Crystal & Space group & Method & Result \\
\hline
CuRhSc2 & Fm-3m & r2SCAN meta-GGA & Sc 3d partial density of states at the Fermi level per eV per Sc atom 0.63; Rh 4d partial density of states at the Fermi level per eV per Rh atom 0.33; Cu 3d partial density of states at the Fermi level per eV per Cu atom 0.12 \\
La2PdRu & Amm2 & r2SCAN meta-GGA & width of the energy range where the principal components of Re ε differ in sign 0.00 eV; average interband ε₂ between 800 and 2500 nm 34 \\